Formula	Theory	Remark	Result
La5Si3/diamond(100) Schottky contact	r2SCAN with HSE06 band edges	this method failed its lab check	electron injection barrier 4.19 eV; hole injection barrier 1.11 eV
Na(110)/ZrO2(100) (polar orthorhombic hafnia type) stack	r2SCAN+rVV10	-	vertical distance across the interface 1.46 angstrom
PdSi/AlN(000-1) Schottky contact	r2SCAN with HSE06 band edges	this method failed its lab check	electron injection barrier 2.07 eV; hole injection barrier 3.54 eV
SnO2(100) [P4_2/mnm]/Ta3N5(001) [Cmcm] stack	r2SCAN+rVV10 with HSE06 band edges	-	valence band offset ΔE_v (positive if lower in Ta3N5) -2.94 eV; conduction band offset ΔE_c (positive if lower in Ta3N5) -2.32 eV